DFT results

With r²SCAN+rVV10//rev-vdW-DF2, we obtain for formation of cyclo[C(CH3)CH2CH2CH2CH]* and H* from cyclo[C(CH3)CH2CH2CH2CH2]* on the Ru(0001) facet (remark: the same calculation in rev-vdW-DF2 missed its lab check) an activation energy (E_a) relative to the adsorbed reactant state of 0.33 eV.
Calculations on the surface reaction CHCCH_ads → CHCC_ads + H_ads on single-crystal Mo(111) with r²SCAN+rVV10//rev-vdW-DF2 (remark: the same calculation in rev-vdW-DF2 missed its lab check) yield an activation energy (E_a) relative to the adsorbed reactant state of 0.63 eV.